DFT results

r2SCAN+rVV10 with HSE06 band edges gives Fd-3m LiZn(111) on Cm AlGa3N4(010) [wurtzite (11-20)] (remark: this method failed a lab check: a barrier's change between two metals on one substrate) a Φ_Bn of 1.64 eV and a Φ_Bp of 2.10 eV.
r2SCAN+rVV10 with HSE06 band edges gives Cu2ZnGeSe4(001) with a Pb(100) overlayer (remark: this method failed a lab check: a barrier's change between two metals on one substrate) a Φ_Bn of 0.13 eV and a Φ_Bp of 0.66 eV.
r2SCAN with HSE06 band edges gives the interface between Cd and H-terminated diamond(110) (remark: this method failed its lab check) a Φ_Bn of 4.85 eV and a Φ_Bp of 0.45 eV.
r2SCAN+rVV10 with HSE06 band edges predicts that TiS3(001) with a Ni3Se2(01-12) overlayer (remark: this method failed a lab check: a barrier's change between two metals on one substrate) has a Φ_Bn of 0.35 eV and a Φ_Bp of 0.73 eV.
r2SCAN+rVV10 with HSE06 band edges predicts that CaTiO3(100) with a Nb3Te4(10-10) overlayer (remark: this method failed a lab check: a barrier's change between two metals on one substrate) has a Φ_Bn of 0.26 eV and a Φ_Bp of 3.66 eV.
r2SCAN with HSE06 band edges predicts that the interface between RhPb2 and F-terminated diamond(001) (remark: this method failed its lab check) has a Φ_Bn of 0.91 eV and a Φ_Bp of 4.38 eV.
r2SCAN gives NiSi(100)/Si(111) interface with Hf substituted for Ni (sheet concentration of 1.3×10¹⁴ atoms/cm²) (remark: another sort of site lies lower; an idealized interface; this method failed its lab check) a barrier height for electrons (Φ_B,n) of 0.36 eV and a Φ_Bp of 0.41 eV.
r2SCAN+rVV10 with HSE06 band edges predicts that Te3SeO8(001) with a TaRu(110) overlayer (remark: this method failed a lab check: a barrier's change between two metals on one substrate) has a Φ_Bn of 1.68 eV and a Φ_Bp of 2.23 eV.
r2SCAN+rVV10 with HSE06 band edges predicts that AgAlTe2(110) with a LiPb(11-20) overlayer (remark: this method failed a lab check: a barrier's change between two metals on one substrate) has a Φ_Bn of 1.01 eV and a Φ_Bp of 0.95 eV.
r2SCAN+rVV10 with HSE06 band edges gives ZrO2(100) (polar orthorhombic hafnia type) covered by Ti(0001) a Φ_Bn of 1.11 eV.
r2SCAN+rVV10 with HSE06 band edges predicts that monolayer arsenene on a Ni(110) electrode (remark: the sheet didn't stay whole; this method failed a lab check: a barrier's change between two contacts, against spectra) has a Φ_Bn of 1.241 eV and a Φ_Bp of 0.863 eV.
r2SCAN with hybrid band edges predicts that amorphous Al0.7Hf0.3ON0.43 in contact with GaN (remark: a learned potential made the glass; this method failed a lab check: barrier for electrons) has a conduction band lineup (Al0.7Hf0.3ON0.43 measured from GaN) of 1.568 eV.